At the ωB97M-V//ωB97X-D3(BJ) level, the gas-phase dissociation Ti(MeCp)Br3⁻ → TiBr3 + MeCp⁻ (remark: not checked against measurements) shows a ΔE_diss(0 K) of 4.01 eV. According to ωB97M-V//ωB97X-D3(BJ), the gas-phase dissociation SiH2(OMe)⁺ → SiH(OMe) + H⁺ (remark: not checked against measurements) has a ΔE_diss(0 K) of 8.73 eV. At the ωB97M-V//ωB97X-D3(BJ) level, gas-phase elimination of atomic hydrogen from C2HF5⁺ yielding C2F5⁺ (parent molecule: pentafluoroethane) (remark: not checked against measurements) shows a ΔE_diss(0 K) of 1.63 eV. At the ωB97M-V//ωB97X-D3(BJ) level, the gas-phase dissociation Se(vinyl)Cl⁺ → Se(vinyl)⁺ (rearranged) + Cl (remark: not checked against measurements; a ground state's spin is unsure) shows a ΔE_diss(0 K) of 2.53 eV. At the ωB97M-V//ωB97X-D3(BJ) level, the gas-phase dissociation ZnCl(OMe)⁺ → Zn(OMe)⁺ + Cl (remark: not checked against measurements) shows a ΔE_diss(0 K) of 3.17 eV. At the ωB97M-V//ωB97X-D3(BJ) level, the breakup of the free negative ion MoH2⁻ into MoH⁻ and H fragments (remark: not checked against measurements; a ground state's spin is unsure) shows a ΔE_diss(0 K) of 2.93 eV. At the ωB97M-V//ωB97X-D3(BJ) level, the gas-phase dissociation Mo(NtBu)F⁻ → Mo(NtBu) + F⁻ (remark: not checked against measurements; a ground state's spin is unsure) shows a ΔE_diss(0 K) of 4.08 eV. At the ωB97M-V//ωB97X-D3(BJ) level, SiF(NCO)⁻(g) → SiF(g) + NCO⁻(g) (remark: not checked against measurements) shows a ΔE_diss(0 K) of 2.17 eV. According to ωB97M-V//ωB97X-D3(BJ), the gas-phase dissociation RuO⁺ → Ru + O⁺ (remark: not checked against measurements; a ground state's spin is unsure; an atom's spin-orbit lowering may be too small) has a ΔE_diss(0 K) of 10.11 eV. At the ωB97M-V//ωB97X-D3(BJ) level, the unimolecular decomposition MnOBr⁻ → O⁻ + MnBr in vacuum (remark: not checked against measurements) shows a ΔE_diss(0 K) of 5.25 eV. At the ωB97M-V//ωB97X-D3(BJ) level, the gas-phase dissociation SiH2ClBr⁻ → SiH2Cl⁻ + Br (remark: not checked against measurements) shows a ΔE_diss(0 K) of 2.51 eV. According to ωB97M-V//ωB97X-D3(BJ), the gas-phase dissociation SnI4⁺ → SnI3 + I⁺ (remark: not checked against measurements) has a ΔE_diss(0 K) of 3.34 eV.